Within r²SCAN, AgZn19Ge20N40 [P1] is found to have a density of 6.11 g/cm³, an energy above competing phases of 36 meV/atom and a cohesive energy of 4.04 eV/atom.
Within r²SCAN+rVV10, half-Heusler HfPdSn is found to have a density of 10.71 g/cm³, an energy above competing phases of -149 meV/atom and a cohesive energy of 5.65 eV/atom.
Within r²SCAN, samarium tantalum oxynitride (SmTaON2) [Pmn21] is found to have a density of 9.83 g/cm³.
CdPtO2(OH)2 [P21/c] was studied in r²SCAN+rVV10, where its density equals 8.21 g/cm³, its energy above competing phases equals 2 meV/atom and its cohesive energy equals 3.95 eV/atom.